## K<sub>3</sub>TiNb<sub>2</sub>O<sub>9</sub> in P-3m1, neutral potassium-site vacancy (site 1 of 2), 30-atom simulation cell
r2SCAN meta-GGA results
mean radial shift ⟨Δr⟩ of the defect's first neighbours (negative if inward): 0.008 angstrom
maximum host-atom displacement: 0.119 angstrom

## MgY<sub>2</sub>Te<sub>4</sub> in I4<sub>1</sub>/amd, selenium incorporated on the tellurium sublattice, 1 in every 16 substituted
B1WC results
calculated largest energy gap near the Fermi level: 1.360 eV
calculated gap between the highest occupied and lowest unoccupied levels: 1.360 eV

## RhPd(10-11) in P-3m1, 9.1 Å thin film
r2SCAN+SOC results
remark: doubtful: it includes the strain energy of another functional's geometry
E<sub>surf</sub>: 2.09 J/m2

## ZrWMoN<sub>2</sub> in Cc
GGA-PBEsol results
bulk modulus: 302 GPa

## TiTaVNbO<sub>8</sub> in Pmm2
AM05 results
total magnetic moment per atom: 0.21 μB/atom

## ordered Ga<sub>0.25</sub>Al<sub>0.75</sub>P<sub>0.5</sub>As<sub>0.5</sub> in Amm2, neutral phosphorus-on-gallium antisite, 32-atom simulation cell
B1WC results
remark: doubtful
net spin magnetisation per cell: 0.500 μB
max. atomic spin moment m<sub>s</sub>: 0.048 μB

## Ag<sub>5</sub>Se in P-62m
SOGGA results
density of states within about 0.4 eV of the Fermi energy: 0.206 states/eV per atom

## LaVOSe<sub>2</sub> in C2/m, manganese incorporated on the vanadium sublattice (12-fold site), 1 in every 6 substituted
HSE06 hybrid DFT results
substitution energy E<sub>sub</sub>: 1.75 eV

## TaIrCu<sub>3</sub>Ni in R3m
LAK results
density of states within about 0.4 eV of the Fermi energy: 0.572 states/eV per atom

## CrPS3Te in C2/m
r2SCAN meta-GGA results
m<sub>h</sub>* (harmonic average over directions): 0.893 mₑ
max. atomic spin moment m<sub>s</sub>: 2.893 μB

## La<sub>3</sub>NiSn in P6<sub>3</sub>/mmc, cadmium incorporated on the tin sublattice, 1 in every 6 substituted
r2SCAN+SOC results
remark: doubtful: it includes the strain energy of another functional's geometry
substitution energy E<sub>sub</sub>: 0.99 eV

## TaRh<sub>2</sub>Zn(100) in I4/mmm, 6.1 Å thin film
GGA-PBEsol results
density of states within about 0.2 eV of the Fermi energy: 1.005 states/eV per atom